Simulation summary

| Crystal | Symmetry | System | Method | Remark | Surface energy γ [J m-2] |
|---|---|---|---|---|---|
| Bi₂Mg₂Ba | #164 | (01-12) facet | r2SCAN meta-GGA | - | 0.51 |
| GaHg₂CuTe₄ | #31 | (100) facet | r2SCAN+rVV10 | - | 0.31 |
| Ba₃TeO₆ | #14 | (100) facet | r2SCAN meta-GGA | - | 0.88 |
| K2Cu3Se3 | Cmc21 | (010) surface | r2SCAN+rVV10 | - | 0.31 |
| Bi₁₁La₁₃O₂₄Se₁₂ | #38 | (011) facet | r2SCAN meta-GGA | - | 0.68 |
| Li3MgGeP3 | Cc | (11-2) surface | r2SCAN meta-GGA | - | 0.68 |
| AlPtTa₆ | #200 | (111) facet | r2SCAN meta-GGA | - | 2.46 |
| wurtsalt ZrZnN₂ | - | (01-13) facet | r2SCAN meta-GGA | may be polar | 1.64 |
| alpha-PbO2-type GeO₂ | - | (011) facet | GGA-PBEsol | - | 1.31 |
| Mg₂YLa₂ | #139 | (110) facet | r2SCAN meta-GGA | - | 0.84 |
| LiBr | #194 | (10-11) facet | r2SCAN meta-GGA | - | 0.23 |
| Sb₄Si₃O₁₂ | #5 | (001) facet | r2SCAN meta-GGA | may be polar | 1.46 |